DFT results

Calculations on the etch step (*Si)SiHCl2 + HCl(g) → *SiH + SiHCl3(g) (HCl breaking the last Si-Si back bond) on Si(111):H (1 H per top Si) (periodic slab with a lateral area of 1.15 nm²) with r²SCAN+rVV10 yield a barrier ZPE correction (referenced to the adsorbed initial state) of -0.05 eV, a ΔE_ZPE of the transition state vs. separated reactants of -0.02 eV, a ZPE correction to E_ads (before reaction) of 0.03 eV and a ΔZPE of reaction (isolated reactants to isolated products) of 0.05 eV.